First-principles data

At the harmonic transition-state theory on RPBE//rev-vdW-DF2 level, SiH3SiHSiH3* → SiH3SiH* + SiH3* on Si-terminated CoSi2(111) (remark: a bond is so stretched that an adsorbate may be little more than its pieces; the saddle has no imaginary mode on a rigid slab) shows a log10 of the rate constant of the forward reaction in s⁻¹ at 200 °C of 10.4, a log10 of the rate constant of the forward reaction in s⁻¹ at 300 °C of 10.7 and a log10 of the rate constant of the forward reaction in s⁻¹ at 400 °C of 11.0.
At the harmonic transition-state theory on RPBE//rev-vdW-DF2 level, the elementary step AlBr* → Al* + Br* on the Al-terminated (110) surface of Al3Ti shows a log10 of the rate constant of the forward reaction in s⁻¹ at 200 °C of 5.5, a log10 of the rate constant of the forward reaction in s⁻¹ at 300 °C of 6.7, a log10 of the rate constant of the forward reaction in s⁻¹ at 400 °C of 7.6, a log10 of the backward rate constant in site⁻¹ s⁻¹ at 300 °C and unit coverages of 9.0 and a base-10 logarithm of the reactive sticking coefficient at 300 °C of 0.0.
At the harmonic transition-state theory on RPBE//rev-vdW-DF2 level, CHC(O)CHC* → CCHCO* + CH* on Mo(110) shows a log10 of the rate constant of the forward reaction in s⁻¹ at 200 °C of 8.0, a log10 of the rate constant of the forward reaction in s⁻¹ at 300 °C of 8.9, a log10 of the rate constant of the forward reaction in s⁻¹ at 400 °C of 9.6 and a log10 of the backward rate constant in site⁻¹ s⁻¹ at 300 °C and unit coverages of 1.9.
At the harmonic transition-state theory on optB88-vdW//rev-vdW-DF2 level, the reaction SiCl3N(C(CH3)(NCH(CH3)2))(CH(CH3)2)* → iPr-amd* + SiCl3* on Si-terminated NiSi2(111) (iPr-amd: N,N'-diisopropylacetamidinate) (remark: the same calculation in rev-vdW-DF2 missed its lab check on barriers; a lower, chelated state may have been missed; the saddle is mainly another motion than the bond's breaking) shows a log10 of the rate constant of the forward reaction in s⁻¹ at 200 °C of 2.4, a log10 of the rate constant of the forward reaction in s⁻¹ at 300 °C of 3.8 and a log10 of the rate constant of the forward reaction in s⁻¹ at 400 °C of 4.9.
According to harmonic transition-state theory on optB88-vdW//rev-vdW-DF2, the reaction SiHBr2* → SiHBr* + Br* on Si-terminated C54-TiSi2(111) (remark: the same calculation in rev-vdW-DF2 missed its lab check on barriers; the saddle has no imaginary mode on a rigid slab) has a log10 of the rate constant of the forward reaction in s⁻¹ at 200 °C of 11.4, a log10 of the rate constant of the forward reaction in s⁻¹ at 300 °C of 11.6, a log10 of the rate constant of the forward reaction in s⁻¹ at 400 °C of 11.8 and a log10 of the backward rate constant in site⁻¹ s⁻¹ at 300 °C and unit coverages of 10.4.
At the harmonic transition-state theory on optB88-vdW//rev-vdW-DF2 level, the reaction SiHCH3* → CH3* + SiH* on Co(0001) (remark: the same calculation in rev-vdW-DF2 missed its lab check on barriers) shows a log10 of the rate constant of the forward reaction in s⁻¹ at 200 °C of 0.5, a log10 of the rate constant of the forward reaction in s⁻¹ at 300 °C of 2.5, a log10 of the rate constant of the forward reaction in s⁻¹ at 400 °C of 3.9 and a log10 of the backward rate constant in site⁻¹ s⁻¹ at 300 °C and unit coverages of 7.5.
According to harmonic transition-state theory on rev-vdW-DF2, the reaction CH2CHCCH2* → CH2CCHCH* + H* on Rh(111) (remark: this method missed its lab check on barriers) has a log10 of the rate constant of the forward reaction in s⁻¹ at 200 °C of 9.4, a log10 of the rate constant of the forward reaction in s⁻¹ at 300 °C of 10.1, a log10 of the rate constant of the forward reaction in s⁻¹ at 400 °C of 10.5 and a log10 of the backward rate constant in site⁻¹ s⁻¹ at 300 °C and unit coverages of 8.2.
At the harmonic transition-state theory on r²SCAN+rVV10//rev-vdW-DF2 level, SiH3SiH2SiH2* → SiH3SiH2* + SiH2* on Si-terminated TaSi2(10-12) (remark: the same calculation in rev-vdW-DF2 missed its lab check on barriers) shows a log10 of the rate constant of the forward reaction in s⁻¹ at 200 °C of 7.2, a log10 of the rate constant of the forward reaction in s⁻¹ at 300 °C of 8.3, a log10 of the rate constant of the forward reaction in s⁻¹ at 400 °C of 9.0 and a log10 of the backward rate constant in site⁻¹ s⁻¹ at 300 °C and unit coverages of 1.5.
At the harmonic transition-state theory on RPBE//rev-vdW-DF2 level, the reaction CH3O* → CH3* + O* on Ir(211) shows a log10 of the rate constant of the forward reaction in s⁻¹ at 200 °C of -2.0, a log10 of the rate constant of the forward reaction in s⁻¹ at 300 °C of 0.7, a log10 of the rate constant of the forward reaction in s⁻¹ at 400 °C of 2.5 and a log10 of the backward rate constant in site⁻¹ s⁻¹ at 300 °C and unit coverages of -6.4.
At the harmonic transition-state theory on rev-vdW-DF2 level, the reaction CH3C(O)CHC(O)CH2O* → CH3C(O)CHC(CH2)O* + O* on Cu(111) (remark: this method missed its lab check on barriers) shows a log10 of the rate constant of the forward reaction in s⁻¹ at 200 °C of 3.1, a log10 of the rate constant of the forward reaction in s⁻¹ at 300 °C of 4.8, a log10 of the rate constant of the forward reaction in s⁻¹ at 400 °C of 6.0 and a log10 of the backward rate constant in site⁻¹ s⁻¹ at 300 °C and unit coverages of 5.6.
At the harmonic transition-state theory on optB88-vdW//rev-vdW-DF2 level, SiH2 transfer from adsorbed cyclo[C(CH2CH3)(SiH2)CHCHCHCH] to the Ru/Si-terminated (110) surface of CsCl-type RuSi to leave adsorbed EtCp (remark: the same calculation in rev-vdW-DF2 missed its lab check on barriers) shows a log10 of the rate constant of the forward reaction in s⁻¹ at 200 °C of 5.1, a log10 of the rate constant of the forward reaction in s⁻¹ at 300 °C of 6.8, a log10 of the rate constant of the forward reaction in s⁻¹ at 400 °C of 8.0 and a log10 of the backward rate constant in site⁻¹ s⁻¹ at 300 °C and unit coverages of 8.0.
At the harmonic transition-state theory on rev-vdW-DF2 level, SiF2N(CH3)2(ads) → SiFN(CH3)2(ads) + F(ads) on hexagonal MoSi2(10-11) (Si termination) (remark: this method missed its lab check on barriers; the surface itself rearranges; the barrier may be too low, as DFT didn't follow the whole path) shows a log10 of the rate constant of the forward reaction in s⁻¹ at 200 °C of 4.9, a log10 of the rate constant of the forward reaction in s⁻¹ at 300 °C of 6.3, a log10 of the rate constant of the forward reaction in s⁻¹ at 400 °C of 7.3 and a log10 of the backward rate constant in site⁻¹ s⁻¹ at 300 °C and unit coverages of 6.6.